First-principles data

Formula	Symmetry	System	Method	Remark	Result
monoclinic hafnium(IV) oxide	P21/c	N substituting for O neighboring Ti substituting for Hf, charge +2, spin 1/2, on the O site with 3 Hf at a mean 2.08 Å, about C1 symmetry, nucleus: Hf with 7 O at 2.06 to 2.26 Å, 3.1 Å from the atom with the most spin	HSE06 hybrid DFT	-	spin-up minus spin-down electron count in the atom's Voronoi cell 0.006 electrons; p-projected spin magnetization within the atom's PAW sphere 0.001 electrons; atomic d spin population ρd (PAW sphere) 0.004 electrons
reaction N2H4* → 2 NH2* on Ir(111) precovered with 2.5 Me-amd per nm²	-	1.61 nm² cell, Me-amd: N,N'-dimethylacetamidinate	optB88-vdW//rev-vdW-DF2	the same calculation in rev-vdW-DF2 missed its lab check on clean surfaces' barriers	intrinsic activation energy of the surface step, from the adsorbed reactant 0.41 eV; reverse reaction barrier with respect to separately adsorbed products 1.32 eV
C at the Ir(111)/TaN(0001) coincidence interface with N-terminated WC-type TaN	-	one solute atom per 1.02 nm², matched at 16:13 surface cells, rotated by 13.9°, TaN strained by 2.7% and 2.7%	r2SCAN meta-GGA	not checked against measurements; an idealized interface, with no sites tried inside the TaN; the fracture surfaces are metastable	EFS^seg, bulk Ir interstitial site to TaN fracture surface (negative if bound) -1.29 eV
Al6Re	Cmcm	interstitial N next to a vacancy of Al, vacancy on the 8g Al site, in a hole beside the vacant site	r2SCAN meta-GGA	-	relaxation volume in a 224-site supercell 9.8 Å³; distance from the point-defect atom to the closest aluminum atom 1.80 Å; distance from the N defect atom to the center of the vacant site 3.09 Å
reaction Ru(cymene)(chd)* → Ru(chd)* + cymene* on Ru(10-15) precovered with 5.9 CO per nm²	-	1.69 nm² cell, chd: 1,3-cyclohexadiene, cymene: p-cymene	optB88-vdW//rev-vdW-DF2	the same calculation in rev-vdW-DF2 missed its lab check on clean surfaces' barriers; the barrier may be too high, as the path starts above the reactants' lowest state; any barrier to entering the layer is left out; only an estimate, as no saddle converged	ETS relative to the gas-phase reactant -2.74 eV
Ge(100)-(2×1), with one Cl on each dimer atom	-	etch step (*Ge)2(*GeCl)GeCl + H2O(g) → (*Ge)2GeCl(OH) + *GeHCl (H2O breaking the Ge-Ge dimer bond), 1.28 nm² cell	HSE06-D3(BJ)//r2SCAN+rVV10 with a ωB97M-V cluster correction	r2SCAN+rVV10 missed its lab check on barriers	intrinsic activation barrier (referenced to the adsorbed reactants) 1.54 eV; overall activation energy (maximum energy increase from any state to any subsequent state) 1.54 eV
amorphous InGaZnO_x (In/Ga/Zn molar ratio 3/2/1)	-	Ga atom (bonded to 5 O at 1.90 to 1.99 Å), defect-free, quenched sample 8	LAK on r2SCAN geometries	such values missed their lab check; a learned potential made the glass	⁷¹Ga quadrupolar coupling constant C_Q 20.7 MHz
wurtzite aluminium nitride	P63mc	B substituting for Al neighboring Sc substituting for Al, charge +1, spin 1/2, about Cs symmetry, nucleus: Al with 4 N at 1.88 to 1.90 Å, 4.61 Å from the atom with the most spin, mean of 2 alike	HSE06 hybrid DFT	the isotropic part lacks core polarization	²⁷Al principal hyperfine constant Aii (smallest in magnitude) 2.31 MHz; aluminum-27 A-tensor principal value ranked second by magnitude 2.33 MHz; largest-magnitude principal value of the ²⁷Al hyperfine tensor 5.84 MHz
CoSi (cobalt monosilicide)	P213	diffusion of interstitial He, under 1 bar of He, as if the solution stayed dilute and no compound formed	PBEsol + harmonic transition-state theory on rescaled r2SCAN geometries and vibrations	not checked against measurements	base-10 logarithm of the permeability in atoms per meter per second at 100 °C -65.5; base-10 logarithm of the permeability in atoms per meter per second at 400 °C -29.3; base-10 logarithm of the permeability in atoms per meter per second at 800 °C -12.5
the gas-phase dissociative electron attachment e⁻ + HNsBu2 → CH3CH2CHNHCH(CH3)CH2CH3 + CH3⁻	-	parent molecule: di-sec-butylamine	CCSD(T)//ωB97X-D3(BJ)	not checked against measurements	0 K thermochemical threshold energy 3.39 eV
aqueous oxidation of the Si-P bond of SiH2(OH)-PH2 (a cluster model of phosphorus-doped silicon) by H2O2 with HCl	-	3 further explicit waters, etchant at 1 mol/L, its parts already together, multistep oxidation	DLPNO-CCSD(T)/CBS//B3LYP-D4 plus ωB97M-V/SMD solvation	this method missed its lab check; the change with temperature is unreliable	per-bond log10 TST rate (rate in s⁻¹) for 1 M preassociated etchant at T = 80 °C -1.4
AlGaSb2	P-4m2	Cd substituting for Ga, an ordered alloy	DD-RSH-CAM	-	d_min(Cd–Sb), q = 0 2.76 Å; off-centre displacement of the Cd atom at charge 0 0.01 Å; d_min(Cd–Sb), q = -1 2.77 Å; off-centre displacement of the Cd atom at charge -1 0.01 Å
hydroxylated wz-ZnO(0001) (5.6 μ-OH nm⁻²)	-	Ta atom (in C8H24N4Ta; bonded to 4 N, and to 2 O of the surface) of the adsorbed product of the step O-H* + Ta(NMe2)5 → O-Ta(NMe2)4* + HNMe2, coverage 0.92 per nm²	r2SCAN on r2SCAN+rVV10 geometries	the slab has an unscreened polarization field; the product may have lower forms	ground-state partial charge on Ta from Bader analysis 2.72 e; net Bader charge of the core-ionized tantalum atom, core-hole charge included 2.48 e; number of electrons gained by the adsorbate on core-hole formation from Bader analysis, which overestimates the charge transfer 0.42
gaseous Mn(OH)(hfac)	-	name: (hexafluoroacetylacetonato)(hydroxo)manganese	binary-encounter-Bethe (BEB) theory on G0W0 levels//ωB97X-D3(BJ)	not checked against measurements	ionization rate constant Kiz for Maxwellian electrons at Te = 2 eV 2.4e-16 m³/s; ionization rate constant Kiz for Maxwellian electrons at Te = 3 eV 2.3e-15 m³/s; ionization rate constant Kiz for Maxwellian electrons at Te = 5 eV 1.8e-14 m³/s; ionization rate constant Kiz for Maxwellian electrons at Te = 10 eV 1.1e-13 m³/s
amorphous InGaZnO_x (In/Ga/Zn molar ratio 2/3/1)	-	Ga atom (bonded to 4 O; 3.69 Å from the defect) at an O vacancy holding one H (charge +1; as H on metal; the missing O was bonded to 2 Ga and 1 Zn; nearest metals Ga at 1.7 Å, Ga at 1.7 Å, Zn at 2.6 Å, Ga at 3.5 Å and Zn at 3.5 Å)	LAK on r2SCAN geometries	such values missed their lab check; a learned potential made the glass; includes a lasting rearrangement of the glass	⁷¹Ga quadrupolar coupling constant C_Q 10.8 MHz
gaseous TiF4(NHMe2)	-	name: (dimethylamine)tetrafluorotitanium	G0W0@ωB97X-D3(BJ)//ωB97X-D3(BJ)	not checked against measurements	vertical ionization energy from occupied level 13 (counted from the HOMO, degenerate levels as one) 18.2 eV; vertical ionization energy from occupied level 14 (counted from the HOMO, degenerate levels as one) 22.2 eV; vertical ionization energy from occupied level 15 (counted from the HOMO, degenerate levels as one) 24.0 eV; vertical ionization energy from occupied level 16 (counted from the HOMO, degenerate levels as one) 29.7 eV; vertical ionization energy from occupied level 17 (counted from the HOMO, degenerate levels as one) 35.4 eV; vertical ionization energy from occupied level 18 (counted from the HOMO, degenerate levels as one) 36.0 eV